According to mTASK, a neutral missing In atom (VIn) (site 1 of 5) in Al1 In5 N1 P5 (Cm) (calculated in a cell of 24 atoms) (remark: doubtful: the moment doesn't fit the electron count, so bands are partly filled on this k-mesh) has a net magnetic moment of the simulation cell (spin only) of 2.666 Bohr magnetons and a highest spin moment of any atom of 0.712 Bohr magnetons. At the optB86b-vdW level, N substituting for O (site 3 of 3) in Sn5O6 (P21/c) (4.17% N) (remark: doubtful: the moment doesn't fit the electron count, so bands are partly filled on this k-mesh) shows a net magnetic moment of the simulation cell (spin only) of 0.507 Bohr magnetons and a highest spin moment of any atom of 0.083 Bohr magnetons. According to r²SCAN+D3(BJ)-ATM, a neutral missing B atom (VB) (site 2 of 5) in Al1 B5 Ga2 N8 (Pm) (calculated in a cell of 32 atoms) has a net magnetic moment of the simulation cell (spin only) of 1 Bohr magnetons and a highest spin moment of any atom of 0.434 Bohr magnetons. At the r²SCAN+D4 level, Cd on the Tl site (CdTl) in K1 O2 Tl1 (R-3m) (1 of 13 replaced) shows a net magnetic moment of the simulation cell (spin only) of 1 Bohr magnetons and a highest spin moment of any atom of 0.131 Bohr magnetons. According to DFT-PBEsol, Ga on the Si site (GaSi) (3-fold site) in dibarium silicide (P31m) (1 of 9 replaced) has a net magnetic moment of the simulation cell (spin only) of 1 Bohr magnetons and a highest spin moment of any atom of 0.259 Bohr magnetons. According to r²SCAN+D3(BJ), Au substituting for Se (site 2 of 2) in GaSe (P-6m2) (1 in 16) (remark: doubtful: the moment doesn't fit the electron count, so bands are partly filled on this k-mesh) has a net magnetic moment of the simulation cell (spin only) of 0.778 Bohr magnetons and a highest spin moment of any atom of 0.090 Bohr magnetons. At the vdW-DF-C09 level, N on the O site (NO) (site 2 of 5) in silica (Cmc2₁) (1 of 16 replaced) shows a net magnetic moment of the simulation cell (spin only) of 1 Bohr magnetons and a highest spin moment of any atom of 0.704 Bohr magnetons. According to GAM, As on the O site (AsO) (site 2 of 2) in Hg1 Na1 O4 P1 (Cmcm) (1 of 16 replaced) has a net magnetic moment of the simulation cell (spin only) of 1 Bohr magnetons and a highest spin moment of any atom of 0.394 Bohr magnetons. At the DFT-r2SCAN level, a neutral missing Sc atom (VSc) (next to 6 Br) in Br12 Ni1 Sc7 (R-3) (calculated in a cell of 40 atoms) shows a net magnetic moment of the simulation cell (spin only) of 1 Bohr magnetons and a highest spin moment of any atom of 0.048 Bohr magnetons. At the r²SCAN+rVV10 level, Ru on the S site (RuS) (site 8 of 8) in As1 S2 (P2₁) (1 of 16 replaced) (remark: doubtful: the moment doesn't fit the electron count, so bands are partly filled on this k-mesh) shows a net magnetic moment of the simulation cell (spin only) of 1.889 Bohr magnetons and a highest spin moment of any atom of 0.718 Bohr magnetons. According to HLE17, Ti substituting for Sc (site 2 of 2) in Sc2InAl2N5 (I4mm) (1 in 10) (remark: doubtful: the moment doesn't fit the electron count, so bands are partly filled on this k-mesh) has a net magnetic moment of the simulation cell (spin only) of 0.556 Bohr magnetons and a highest spin moment of any atom of 0.401 Bohr magnetons. At the DFT-r2SCAN level, Sr on the vanadium site (Sr_{V}) in t-lanthanum vanadate (1 of 6 replaced) shows a net magnetic moment of the simulation cell (spin only) of 3 Bohr magnetons and a highest spin moment of any atom of 0.917 Bohr magnetons.